Calculated properties

1. chalcopyrite cadmium germanium phosphide (I-42d), ε_[001] = -1%, uniaxial: HSE06 hybrid DFT lowest optical phonon at the zone centre (negative if imaginary) 66.51 cm⁻¹
2. Au1 Ca2 Pt5 Y4 (I4/mmm): revTPSS theoretical band gap 0.00 eV
3. MgZn5O6 (P-3m1), +1% uniaxial strain along [0001], other dimensions held: B3LYP theoretical band gap 3.44 eV
4. ordered Hg0.6Zn0.4S (R3m): DFT (PBEsol) shear modulus (Hill average) 20.26 GPa, Young's modulus (Hill average) 55.05 GPa, elastic constant C11 91.40 GPa, elastic constant C12 46.65 GPa, elastic constant C13 48.66 GPa, elastic constant C33 119.3 GPa
5. V4CoAg (P4/mmm): SevenNet-l3i5 (machine-learned potential) formation energy 0.12 eV per atom
6. In2 Nb2 Ni1 Pd1 Zn2 (P-4m2): r2SCAN meta-GGA lowest optical phonon at the zone centre (negative if imaginary) 51.51 cm⁻¹
7. Ag2 Au1 Mg3 Pd6 (C2/m), biaxially strained by -0.8% in the (001) plane: r2SCAN meta-GGA longest distance from Ag to its first shell of neighbours 2.959 Å, strain normal to the (001) plane 0.583 %
8. TiNi2 (Fd-3m): HSE06 hybrid DFT density of states within about 0.2 eV of the Fermi level 0.538 states/eV per atom, shear modulus (Hill average) 77.55 GPa, Young's modulus (Hill average) 206.3 GPa, elastic constant C11 318.6 GPa, elastic constant C12 144.0 GPa, elastic constant C44 71.64 GPa
9. Al2 As3 Ga3 P2 (Cm), +0.75% [001]/[010] shear strain: MACE-MPA-0 (machine-learned potential) (remark: without LO-TO splitting) highest zone-center phonon frequency 410 cm⁻¹
10. Al2 Pt1 V1 (P4/mmm): HSE06 hybrid DFT elastic Debye temperature 396.2 K
11. zirconium diantimonide (P4/nmm): HSE06 hybrid DFT theoretical band gap 0.00 eV
12. Li2ZrCl6 (R-3): rVV10 volume 22.4 Å³ per atom
13. Hf2 S2 Se4 Ti1 (P3m1): rVV10 volume 23.7 Å³ per atom
14. Au1 Ga1 La1 Zn2 (I4mm): r2SCAN meta-GGA resistivity times mean free path, ρλ (along c) 14.57 10⁻¹⁶ Ω m²
15. Ag2 Hg1 S2 Se2 Sn1 (Fmm2), biaxially strained by -1.2% in the (001) plane: BEEF-vdW energy relative to the unstrained cell 0.941 meV/atom, mean in-plane stress, positive in tension -0.438 GPa
16. Ge4 Hf1 Ni2 Ti1 (P4mm), at a pressure of 10 GPa: DFT (PBEsol) volume 13.9 Å³ per atom